Simulation summary

formula	symmetry	functional	formation energy per atom [eV per atom]
Au$_{6}$Cr$_{2}$O$_{8}$BrCl	P4mm	DFT (LDA)	-0.66